Calculated properties

Calculations on tetragonal FeMnB₂ in I-4m2 with MACE-MPA-0 (machine-learned potential) yield an arithmetic mean of the Voigt and Reuss shear moduli of 203.9 GPa, an E_VRH of 481.5 GPa, a C11 of 415.9 GPa, a C12 of 178.3 GPa, a C13 of 140.9 GPa and a C33 of 513.6 GPa.

With MACE-MPA-0 (machine-learned potential), we obtain for GdY2N3 in P-3m1 an arithmetic mean of the Voigt and Reuss shear moduli of 115.5 GPa, an E_VRH of 279.1 GPa, a C11 of 316.0 GPa, a C12 of 82.74 GPa, a C13 of 79.15 GPa and a C33 of 320.6 GPa.

With PET-OMat-S (machine-learned potential), we obtain for hexagonal RhPtCu₆ in P-6m2 an arithmetic mean of the Voigt and Reuss shear moduli of 51.52 GPa, an E_VRH of 140.2 GPa, a C11 of 244.5 GPa, a C12 of 147.6 GPa, a C13 of 112.0 GPa and a C33 of 270.6 GPa.

With GFN1-xTB (tight binding), we obtain for trigonal ordered In₀.₇₅Al₀.₂₅P in P3m1 an arithmetic mean of the Voigt and Reuss shear moduli of 26.75 GPa, an E_VRH of 70.95 GPa, a C11 of 104.5 GPa, a C12 of 50.52 GPa, a C13 of 42.59 GPa and a C33 of 132.5 GPa.

Calculations on CaMgFe4O8 in R3m with rigid-ion Morse (force field) yield an arithmetic mean of the Voigt and Reuss shear moduli of 59.91 GPa, an E_VRH of 161.2 GPa, a C11 of 269.0 GPa, a C12 of 125.6 GPa, a C13 of 123.3 GPa and a C33 of 283.1 GPa.

Calculations on cubic LiIrIn₂ in Fm-3m with PET-MAD-S 1.6 (machine-learned potential) yield an arithmetic mean of the Voigt and Reuss shear moduli of 42.49 GPa, an E_VRH of 112.7 GPa, a C11 of 129.9 GPa, a C12 of 96.88 GPa, a C44 of 78.37 GPa and a ν (Hill average) of 0.326.

Calculations on tetragonal NaAgSe in P4/nmm with PBEsol (remark: doubtful) yield an arithmetic mean of the Voigt and Reuss shear moduli of 17.47 GPa, an E_VRH of 45.80 GPa, a C11 of 67.39 GPa, a C12 of 23.23 GPa, a C13 of 29.37 GPa and a C33 of 65.25 GPa.

Calculations on KI in Pm-3m with PBE yield an arithmetic mean of the Voigt and Reuss shear moduli of 5.26 GPa, an E_VRH of 13.84 GPa, a C11 of 31.23 GPa, a C12 of 3.09 GPa and a C44 of 2.33 GPa. Experiment gives KI (Fm-3m) a shear modulus of 6.21 GPa and a Young's modulus of 15 GPa (polycrystal, 298 K).